Compound & Symmetry & System & Theory & Result \\
\hline
Pb2Si5C & P3m1 & - & DFT-HSE06 & N(E) within ~0.2 eV of E_F 0.197 states/eV per atom \\
AgLaSbF & P4/nmm & - & AM05 & N(E) within ~0.2 eV of E_F 0.036 states/eV per atom \\
Ge2SnSe2Te2 & C2/m & on the lattice of Ge2PtSe2Te2 & rev-vdW-DF2 & N(E) within ~0.2 eV of E_F 0.357 states/eV per atom \\
Mo3Pt5 & Pmm2 & +1.2% uniaxial strain along [100] & DFT-HSE06 & N(E) within ~0.2 eV of E_F 0.620 states/eV per atom \\
Al3Cr4Hf & P4/mmm & - & DFT-r2SCAN & N(E) within ~0.2 eV of E_F 0.410 states/eV per atom; spin polarization near the Fermi level -64.84 %; polycrystalline shear modulus in the Voigt-Reuss-Hill approximation 94.88 GPa; VRH Young's modulus 227.7 GPa; elastic modulus C11 211.7 GPa; elastic modulus C12 74.23 GPa \\
Ta2N & P-31m & - & DFT-HSE06 & N(E) within ~0.2 eV of E_F 0.259 states/eV per atom \\
InSc2B2N5 & R3m & at 1.5 GPa & vdW-DF-C09 & N(E) within ~0.2 eV of E_F 0.402 states/eV per atom \\
Tl2ZnTa & P4/mmm & - & DFT-r2SCAN & N(E) within ~0.2 eV of E_F 0.601 states/eV per atom; Fermi-surface average of v_F 5.290 10⁵ m/s \\